First-principles data

[GGA-PBEsol] Al3InGe4O14 (space group R-3m) (remark: doubtful: the cell and its end members may not have kept one structure): alloy formation enthalpy from the Fd-3m parent compounds In2Ge2O7 and Al2Ge2O7 = -0.664 meV atom⁻¹